[LDA on r²SCAN+rVV10 geometries] slab model of the monoclinic HfO₂ (011) surface (P21/c, free-standing, 8 cation layers), with 1 H2O taken up on each face per 37 Å² cell (remark: the same calculation in r2SCAN+rVV10 missed its lab check): E_surf (mean of both faces, relative to the crystal and free H2O at 0 K) = 0.8 J/m^2, binding energy per adsorbed H₂O relative to the pristine film (negative for favorable binding) = -2.468 eV